First-principles data

[optB86b-vdW] 3-layer stack of BN in Ab Bc Ab stacking, stacking notation starts at the bottom, capitals mark anions (remark: not checked against measurements; this method probably binds layers somewhat too strongly): interlayer binding energy (per interface) = 24.96 meV/Å²
[r2SCAN+rVV10] bilayer of GaSe-type GaInS2 (S-In-Ga-S from the bottom) on HfSe2 sliding from AbC AccA to AbC BaaB stacking, stacking sequence read from the bottom up, capital letters denote anions, lattice-matched by strain (remark: not checked against measurements): interlayer binding energy (in AbC AccA stacking) = 16.39 meV/Å², sliding barrier (out of AbC AccA stacking) = 19.98 meV per unit cell, sliding barrier per area (out of AbC AccA stacking) = 1.660 meV/Å², sliding barrier (out of AbC BaaB stacking) = 8.08 meV per unit cell